Calculated properties

gaseous GeMe3(SMe), name: (methanethiolato)trimethylgermane | ωB97M-V//ωB97X-D3(BJ) | energy of the optimised cation relative to the vertically ionised molecule: -0.27 eV
InGaZnO4 (amorphous, low density, 4.75 g/cm³), Ga atom (bonded to 4 O at 1.82 to 1.86 Å), defect-free, quenched sample 7 | r2SCAN with semicore states (remark: such values missed their lab check; a learned potential made the glass; the sign means little, as η is near 1) | quadrupole interaction constant C_Q of the ⁷¹Ga nucleus: -11.1 MHz
gas-phase reaction SnMe3(OH) → SnMe3 + OH | r2SCAN-D4//PBE0-D3(BJ) (remark: not checked against measurements) | bond dissociation enthalpy at 298 K: 385.0 kJ mol⁻¹
N interstitial at the coincidence-site interface between Si-terminated CoSi2(111) and Ta-terminated WC-type TaN(0001), one solute atom per 0.86 nm², matched at 7:12 surface cells, rotated by 10.9°, TaN strained by -2.2% and -2.2% | r2SCAN meta-GGA (remark: not checked against measurements; an idealized interface, with no sites tried inside the TaN; the conductor would break within itself first) | EFS^seg, bulk CoSi2 interstitial site to CoSi2 fracture surface (negative if bound): -1.20 eV
gaseous InBr3(PMe3), name: tribromo(trimethylphosphine)indium | r2SCAN-D4//ωB97X-D3(BJ) (remark: not checked against measurements) | vertical ionization potential: 8.83 eV | adiabatic IP (cation fragments into a weakly bound complex): 8.53 eV | adiabatic electron affinity EA_ad: 1.55 eV | anion vertical detachment energy: 2.63 eV
zinc-blende AlP (F-43m), interstitial Cl | G0W0 from r2SCAN + r2SCAN relaxation energies (remark: a lower state may be missing; not converged with the cell's size; not checked against measurements) | (1+/1-) thermodynamic transition level above the valence band edge: 1.65 eV
amorphous In-Ga-Zn oxide (In:Ga:Zn = 1:4:1), O atom (bonded to 1 In and 2 Ga; 2.86 Å from the defect) at interstitial H (charge -1; as H on metal; nearest metals Zn at 1.6 Å, Ga at 1.8 Å, Ga at 2.7 Å, Ga at 3.4 Å and Ga at 3.4 Å) | r2SCAN meta-GGA (remark: such values missed their lab check; a learned potential made the glass; usually not the lowest form at this charge) | ¹⁷O quadrupole coupling constant (C_Q): 5.68 MHz | EFG tensor asymmetry: 0.59
bare (111)-oriented copper surface, C atom (in C4H13AlN; bonded to 3 H and N; one of 2 alike) of reacted AlH3(NEtMe2) (split into C4H13AlN (on Cu) and H (on Cu)), coverage 1.14 per nm² | RPBE ΔSCF on r2SCAN+rVV10 geometries (remark: its lab check passed, but had no case like this; other products may be lower; the hole is probably overscreened in this small cell) | C 1s binding energy (referenced to the Fermi level, calibrated to one measured line): 286.64 eV
a-Si3N4 surface at coverages of 4.3 nm⁻² for NH2 and 4.3 nm⁻² for NH, N atom (bonded to 2 C and Sn, and to Si of the surface) of intact adsorbed Sn(NMe2)4, coverage 0.86 per nm² | r2SCAN+rVV10 (remark: one small patch, and a learned potential made the glass; the surface is metastable, as it has a lower form; partly dissociated, with a bond stretched by over 18%; a bond of the surface opens) | internuclear distance of the nitrogen-carbon bond: 1.48 Å | internuclear distance of the nitrogen-tin bond: 2.40 Å | adsorbate–substrate bond distance d(N–Si): 1.83 Å | vertical position with respect to the top non-H surface atom prior to adsorption: 0.3 Å
H at an interstitial site in amorphous In-Ga oxide (In:Ga = 2:1 at. ratio), mean over 3 sites with 3 In around the site, Fermi level at the conduction band minimum, against ½H2 | HSE06 hybrid DFT (remark: a learned potential made the glass; not checked against measurements) | ΔEf for q = -1, considering only hydridic H for q = -1: 1.71 eV
Al(C2H5)Cl2 adsorbed on the Al/Ni-terminated NiAl(110) surface | r2SCAN+rVV10//rev-vdW-DF2 (remark: the same calculation in rev-vdW-DF2 missed its lab check on binding energies) | adsorption free energy in the harmonic approximation at 200 °C and 10 Pa: -0.45 eV | adsorption free energy in the harmonic approximation at 300 °C and 10 Pa: -0.18 eV | adsorption free energy in the harmonic approximation at 400 °C and 10 Pa: 0.08 eV
indium gallium oxide (amorphous, 1 In per 1 Ga), 13 O atoms (those within 4 Å of the defect) at an O vacancy (charge 0; the missing O was bonded to 1 In and 2 Ga; nearest metals Ga at 1.7 Å, Ga at 1.7 Å, In at 2.5 Å, In at 2.9 Å and Ga at 3.2 Å) | r2SCAN meta-GGA (remark: not checked against measurements; a learned potential made the glass) | mean initial-state ΔEB(O 1s) relative to the same atoms with no defect: -0.06 eV
(111)-oriented CoSi2 with a bare surface ending in the atomic planes Si, Co, Si, Cl atom (in Cl2W; bonded to W) of reacted WCl5 (split into Cl2W (on Co and Si), 2 × Cl (on Si) and Cl (on Co and Si)), coverage 0.91 per nm² | RPBE ΔSCF on r2SCAN+rVV10 geometries (remark: its lab check passed, but had no case like this; other products may be lower) | Cl 2p3/2 binding energy (referenced to the Fermi level, calibrated to one measured line): 198.04 eV
intact N2 molecule in the interstitial space of amorphous In–Ga–Zn oxide (In/Ga/Zn = 1/1/2), Fermi level at the conduction band minimum, against N2 gas | r2SCAN meta-GGA (remark: a learned potential made the glass; not checked against measurements; without dispersion) | σ(E_f) across void-adjacent sites for q = 0: 0.46 eV
Ti(NH2)I3 adsorbed on the N/Ti-terminated TiN(100) surface | rev-vdW-DF2 | d_N–H of the adsorbed species: 1.02 Å
Ta substituting for Cu at the (101)[010] symmetric tilt grain boundary in θ-CuAl2, 1.08 solute atoms per nm² | r2SCAN meta-GGA (remark: a lower structure of the clean boundary exists) | minimum Ta-Al internuclear distance: 2.60 Å | minimum Ta-Cu internuclear distance: 3.00 Å | normal expansion relative to the clean grain boundary: 0.16 Å
orthorhombic Pca2_1 Hf0.5Zr0.5O2 with La and Al on 6.25% and 6.25% of the cation sites and compensating V_O on 3.12% of the O sites, stress-free, one quasi-random Hf14Zr14La2Al2O62 cell, single domain, axis 1 the long one and 3 along the polarization as counted from fluorite | DFT (PBEsol) (remark: not checked against measurements; the polar phase is strongly distorted) | piezoelectric coefficient e33: -1.55 C/m2 | piezoelectric coefficient e31: -0.31 C/m2 | piezoelectric coefficient e32: -1.83 C/m2 | piezoelectric coefficient e15: -0.08 C/m2 | piezoelectric coefficient e24: 0.88 C/m2
Rh(111) with adsorbed CH3NC | rev-vdW-DF2 (remark: this method missed its lab check) | formation energy relative to CH4(g), NH3(g) and H2(g): 2.12 eV
AlN(0001) with three NH2 and one NH3 per four surface Al atoms, reaction N-H* + MoOF4 → N-MoF4(OH)*, 1.00 nm² cell | rev-vdW-DF2//r2SCAN+rVV10 (remark: r2SCAN+rVV10 missed its lab check on barriers; a lower path may exist; includes a surface proton's move; other bonds change too; the polar slab has an unscreened field) | ΔE‡ (from the adsorbed state): 0.74 eV
bare (0001)-oriented ruthenium surface, surface Ru atom (bonded to 9 Ru, and to C of the adsorbate; level with the adsorbate-free surface's top heavy atom; one of 6 alike) beside reacted GaMe3 (split into CH3Ga (on Ru) and 2 × CH3 (on Ru)), coverage 0.99 per nm² | r2SCAN on r2SCAN+rVV10 geometries (remark: other products may be lower) | Q_Bader of Ru (ground state): 0.06 e | final-state partial charge on Ru from Bader analysis, including the charge of the core hole: -0.22 e | peak-to-peak variation of the initial-state ruthenium 3d5/2 shift among like atoms: 0.05 eV
PdAl (P213), Al on Pd's site | r2SCAN meta-GGA | defect relaxation volume (216-site supercell): 3.2 Å^3 | minimum interatomic distance between the defect atom and Al: 2.65 Å
gas-phase dissociative ionization e⁻ + SiMe3(iBu) → SiMe3⁺ + iBu + 2 e⁻ | ωB97M-V//ωB97X-D3(BJ) (remark: not checked against measurements) | reaction threshold energy from thermochemistry at 0 K: 9.92 eV
SiBrI(ads) → SiI(ads) + Br(ads) on Si-terminated tetragonal MoSi2(112) | rev-vdW-DF2 | stretched Br-Si bond length in the TS geometry (bond breaking): 2.45 Å | imaginary frequency of the transition state (magnitude, rigid slab): 32 cm^-1 | Q_ads^TS (Bader, net): -0.32 e | ΔZPE‡ (forward): -0.01 eV
amorphous Al2O3 with 7.2 OH per nm², reaction [C5H7O2]* + Mo(cht)(CO)3 → [C5H7O2]Mo(cht)(CO)2* + CO (Mo(cht)(CO)3 = tricarbonyl(cycloheptatriene)molybdenum) at a full inhibitor layer of acetylacetone (enol) (bound by Hacac + OH* → C5H7O2* + H2O; 3.6 per nm²), 1.11 nm² cell, gas at 10 Pa | transition-state theory on optB88-vdW//r2SCAN+rVV10 (remark: not checked against measurements; an unconfirmed saddle; one patch of a glass that a learned potential made; the slab has a lower form; with estimated vibrations) | Arrhenius activation energy Ea with the adsorbed state as initial state, T = 250 °C: 1.55 eV | lg(k/s⁻¹) for the reaction starting from the adsorbed state, 250 °C: -3.1 | log10 kr (reverse reaction, kr in s⁻¹) at 250 °C: 10.4 | lg of the reactive collision probability at the surface at 250 °C: -14.9
Si_Ti in a-Ti42C17N41, mean over sites | r2SCAN meta-GGA (remark: a learned potential made the glass) | Bader effective charge of Si, positive for electron loss: 3.04 e | Bader atomic volume of Si: 3.8 Å^3 | Si magmom: 0.0 Bohr magnetons | first-neighbour distance of the Si atom: 1.71 Å
a-In–Ga–Zn–O with cation ratio In:Ga:Zn = 5:1:3, O atom (bonded to 4 In; 3.70 Å from the defect) at interstitial H (charge +1; as a hydroxyl; nearest metals Zn at 2.4 Å, In at 2.6 Å, Ga at 2.6 Å, In at 2.8 Å and In at 3.1 Å) | r2SCAN meta-GGA (remark: such values missed their lab check; a learned potential made the glass) | ¹⁷O quadrupole coupling constant (C_Q): -0.53 MHz | EFG tensor asymmetry: 0.76
transition state for H diffusion into Si-terminated TaSi2(10-12), 1.0 H atoms/nm², between its most stable site on the surface and that up to 2.15 Å deep | rev-vdW-DF2 | H local-mode frequency, lower of two normal to the migration path, host frozen: 635 cm^-1 | vibrational wavenumber of H in the frozen host (upper of two modes normal to the path): 1462 cm^-1
H-occupied O vacancy in amorphous In-Ga oxide with In:Ga = 1:5, charge +1, with H bonded to Ga at 1.53 Å, and 2.23 Å from the nearest O | r2SCAN meta-GGA (remark: a learned potential made the glass; this method's wavenumbers just missed their lab check) | ω_max of H (harmonic): 2084 cm^-1 | QTAIM charge of H: -0.36 e
gas-phase dissociation MeN=CH2 → CH3NCH + H, parent molecule: N-methylmethanimine | PBE0-D3(BJ)//ωB97X-D3(BJ) (remark: not checked against measurements) | bond cleavage energy at 0 K: 3.98 eV
gaseous BMe2(OCH2CF3) | PBE0-D3(BJ) | shortest B-C distance, centre to ligand: 1.564 Å | largest B-C separation between central B and a ligand C: 1.574 Å | interatomic distance between the central boron atom and the oxygen atom of the ligand: 1.371 Å | q(B) of the central atom, IAO: 0.49 e | net atomic charge of the central boron atom by Bader partitioning: 2.12 e
wurtzite ZnO (P63mc), Pt on Zn's site, charge +2, spin 1, about C3v symmetry, nucleus: Zn with 4 O at 1.94 to 2.02 Å, 3.36 Å from the atom with the most spin, mean of 6 alike | PBEsol on HSE06 geometries (remark: the ground state is unsure) | zinc-67 nuclear quadrupole coupling constant (NQCC): 17.2 MHz | net spin within the atom's Voronoi cell: 0.017 electrons
ion-pair production in the gas phase (e + ZrCl2Br → ZrClBr⁺ + Cl⁻ + e) | ωB97M-V//ωB97X-D3(BJ) (remark: not checked against measurements) | reaction threshold energy from thermochemistry at 0 K: 8.84 eV